First-principles data

Hf₆IrSn₂ (space group #189) / DFT (r2SCAN) / ε_2^inter(0.5 eV) 39 / ε_2^inter(0.75 eV) 29 / ε_2^inter(1 eV) 24 / ε_2^inter(1.25 eV) 22 / ε_2^inter(1.5 eV) 21 / ε_2^inter(2 eV) 20
Ba4PtAg2 (space group C2/m) / DFT (r2SCAN) / density of electronic states at ε_F 0.57 per eV per atom
BaMg₂P₂ (space group #70) / r²SCAN+rVV10 shifted to the HSE06 gap / refractive index n_a at 589 nm 3.11 / refractive index n_b at 589 nm 3.23 / index of refraction along c at a wavelength of 589 nm 2.98
Ba₃MnTi₂O₉ (space group #186) / r²SCAN+U / hole eff. mass (ab plane) 2.3 m0 / hole eff. mass (c direction) 3.0 m0